Calculated properties

CH3CHOH(ad) on a Ru(0001) slab preloaded with 2.5 acac ligands per nm², 1.59 nm² cell, acac: acetylacetonate
functional: rev-vdW-DF2
total net Bader charge summed over the adsorbate atoms: -0.24 e
work function shift upon adsorption: -0.24 eV
top harmonic vibrational frequency of the adsorbed species: 3018 cm^-1

Si(OEt)4 adsorbed on GaN(0001), with NH2 on three in four of the top Ga atoms and NH3 on the rest, coverage 0.95 per nm², intact
functional: r2SCAN+rVV10
remark: the slab has an unscreened polarization field
q_ads (Bader, net): -0.03 e
adsorbate-induced shift of the vacuum level: -0.64 eV